rhombohedral CaO<sub>2</sub>Sn (R3m) (on the lattice of BaSnO2) was studied in PW91, where its calculated minimum vertical band gap equals 2.054 eV.